Computed values

At the r2SCAN+rVV10//rev-vdW-DF2 level, the reaction Rh(MeCp)(chd)* → Rh(cyclo[C(CH2)CHCHCHCH])(chd)* + H* on Rh(211) (chd: 1,3-cyclohexadiene) (remark: the same calculation in rev-vdW-DF2 missed its lab check; an adsorbate's ring lies on the surface, and has nearly left its metal; the slab's lower magnetic state isn't used) shows a forward activation barrier from the adsorbed reactant of 0.43 eV.
According to r2SCAN+rVV10//rev-vdW-DF2, decomposition of adsorbed Ir(CH2CHCH)(CO)3 to adsorbed Ir(CO)3 and adsorbed CH2CHCH on the Ir(211) surface (remark: the same calculation in rev-vdW-DF2 missed its lab check) has a forward activation barrier from the adsorbed reactant of 0.26 eV.
At the r2SCAN+rVV10//rev-vdW-DF2 level, the reaction SiH(CH3)3* → SiH(CH3)2* + CH3* on Ru(0001) precovered with 5.9 CH3 per nm² (1.02 nm² cell) (remark: the same calculation in rev-vdW-DF2 missed its lab check on clean surfaces' barriers; an adsorbed state may be short-lived; only an estimate, as no saddle converged) shows a forward activation barrier from the adsorbed reactant of 0.49 eV.
At the rev-vdW-DF2 level, dissociation of adsorbed BH2OC(CH3)(CHC(CH3)(O)) into adsorbed BHOC(CH3)(CHC(CH3)(O)) and an adsorbed H atom on the (321) surface of Mo (remark: this method missed its lab check; a lower, chelated state may have been missed) shows a forward activation barrier from the adsorbed reactant of 0.20 eV.
At the r2SCAN+rVV10//rev-vdW-DF2 level, CH2CH* → CH2C* + H* on θ-CuAl2(101) (Al/Cu-terminated) (remark: the same calculation in rev-vdW-DF2 missed its lab check; the surface itself rearranges) shows a forward activation barrier from the adsorbed reactant of 1.73 eV.